{"compound": "BaCaZrHfO6", "space_group": "F-43m", "method": "PET-MAD-S 1.6 (machine-learned potential)", "remark": "doubtful: the cell and its end members may not have kept one structure", "energy of mixing from Ba2ZrHfO6 and Ca2ZrHfO6 in the Fm-3m structure [meV/atom]": 7.938}